Calculated properties

NiSi (nickel monosilicide) (space group Pnma, no. 62), solute Ru atoms, chemical-potential range limited by precipitation of the pure elements or by vacancies forming spontaneously, without other compounds as competing phases | optB86b-vdW on r²SCAN geometries (remark: the same calculation in r2SCAN missed its lab check) | activation energy for Ni-vacancy-mediated diffusion at equilibrium under Ni-rich conditions, referenced to the most stable site: 4.60 eV | Si-rich equilibrium activation enthalpy of diffusion via V_Ni, with its most stable site as the zero of energy: 3.62 eV